DFT results

With BLYP, we obtain for tetragonal ordered Mg0.5Hg0.5F2 (P4/mmm, #123) a V/N of 13 Å3/atom.
With DFT-PBEsol, we obtain for triclinic lanthanum yttrium scandium oxide La5YSc2O12 (P1, #1) a one-third of the trace of the high-frequency dielectric tensor of 4.436 and a long-wavelength index of refraction (isotropic average) of 2.106.
With DFT-r2SCAN, we obtain for MgBe2ZnS4 (P-42m) (+2% biaxial strain in the (001) plane) a V/N of 18 Å3/atom.
With optB88-vdW+SOC, we obtain for ReFeB2 (Amm2) a density of states within about 0.2 eV of the Fermi energy of 0.667 states/eV per atom, a largest local spin magnetic moment μ_spin of 1.454 μ_B and a maximum magnitude of the site-projected orbital moment of 0.040 μ_B.
Calculations on trigonal palladium copper antimonide PdCuSb2 (P-3m1, #164) with DFT-PBEsol yield a density of states within about 0.2 eV of the Fermi energy of 0.394 states/eV per atom, an average Fermi velocity of 7.754 10⁵ m/s, a G_Hill of 31.72 GPa, an isotropic Young's modulus in the Voigt–Reuss–Hill (VRH) scheme of 86.45 GPa, a second-order elastic constant C11 of 140.4 GPa and a second-order elastic constant C12 of 97.10 GPa.
Calculations on Ac2SeSCl2 (P-4m2) with DFT-PBEsol yield a V/N of 29 Å3/atom.
Calculations on orthorhombic nickel zinc germanide NiZnGe (Pmmm, #47) with DFT-r2SCAN yield a ρ_calc of 7.359 g/cc, a nearest-neighbor distance averaged over all atoms of 2.420 Å, a unit-cell edge length a of 2.701 Å, a b-axis length of 3.937 Å, a unit-cell parameter c of 4.173 Å and a ⟨dNN⟩ (Ge site, 10-fold coordination) of 2.643 Å.
With MS-PBEl, we obtain for triclinic As2 S3 Se1 Sr1 (P1, #1) a V/N of 30 Å3/atom.
Calculations on Pb2In2O5 (P4/mmm) with DFT-r2SCAN yield a ΔHf of -1.3 eV per atom.
With DFT-PBEsol, we obtain for rhombohedral B3 Ga4 P7 (R3m, #160) a CBM effective mass of 0.32 m0.
With DFT-r2SCAN, we obtain for monoclinic lead tin zinc selenide Pb2SnZnSe4 (Pm, #6) a computed lowest direct band-gap energy E_dir of 1.721 eV.
Calculations on orthorhombic intermetallic NiCr (Pmma, #51) with AM05 yield a V/N of 11 Å3/atom.
Calculations on tetragonal intermetallic MgWRu2 (P4/mmm, #123) with DFT-r2SCAN yield a ρ(300 K) of 15 μΩ·cm.
With PET-OMAD-S (machine-learned potential), we obtain for cubic intermetallic LaPt4Zn (F-43m, #216) a V/N of 18 Å3/atom.
Calculations on monoclinic lanthanum indium germanide LaInGe (C2/m, #12) with DFT-PBEsol yield a density of states within about 0.2 eV of the Fermi energy of 0.506 states/eV per atom, a G_Hill of 33.99 GPa, an isotropic Young's modulus in the Voigt–Reuss–Hill (VRH) scheme of 86.63 GPa, a Drude ħω_p (rms average over x, y and z) of 2.584 eV, a directionally averaged resistivity–mean free path product of 34.67 10⁻¹⁶ Ω m² and a Voigt-Reuss-Hill Poisson ratio ν_VRH of 0.274.
With DFT-PBEsol, we obtain for rhombohedral intermetallic TaMo6 (R-3m, #166) a density of states within about 0.2 eV of the Fermi energy of 0.504 states/eV per atom.
Calculations on WC-type NbN (sheared by +2.4% between the [11-20] and [0001] axes) with DFT-r2SCAN yield a nearest-neighbor distance averaged over all atoms of 2.208 Å, a minimum first-shell distance around N of 2.208 Å and a longest N–X distance (X = first-shell neighbor) of 2.254 Å.
With DFT-HSE06, we obtain for tetragonal iron copper sulfide FeCu4S4 (I-42m, #121) a density of states within about 0.2 eV of the Fermi energy of 0.259 states/eV per atom, a spin polarisation near the Fermi level of 92.82 % and a largest local spin magnetic moment μ_spin of 3.599 μ_B.
With SevenNet-l3i5 (machine-learned potential), we obtain for orthorhombic intermetallic Lu2Ni2Al (Immm, #71) a V/N of 18 Å3/atom.
With SevenNet-l3i5 (machine-learned potential), we obtain for orthorhombic barium tin oxide BaSn2O3 (Imma, #74) (remark: doubtful: it relaxed to a cell whose proportions differ from the given one's by over 8%) a ΔHf of -1.8 eV per atom.
Calculations on orthorhombic K1 Na2 S2 Sb1 Se2 (Fmm2, #42) with MN15-L (remark: doubtful) yield a CBM effective mass of 0.95 m0.
Calculations on tetragonal nickel zirconium germanide Ni2ZrGe2 (I4/mmm, #139) with MACE-MPA-0 (machine-learned potential) yield a G_Hill of 57.47 GPa, an isotropic Young's modulus in the Voigt–Reuss–Hill (VRH) scheme of 153.2 GPa, a second-order elastic constant C11 of 200.2 GPa, a second-order elastic constant C12 of 105.0 GPa, a second-order elastic constant C13 of 138.3 GPa and a second-order elastic constant C33 of 238.1 GPa.
Calculations on Pb2SrHf2O7 (I4/mmm) with DFT-r2SCAN yield a lowest ω_opt(Γ) (< 0 if imaginary) of -101.7 cm^-1.
With DFT-HSE06, we obtain for monoclinic Cd2 O1 Te3 Zn2 (C2, #5) (remark: without LO-TO splitting) a highest Γ-point phonon frequency of 444 cm^-1.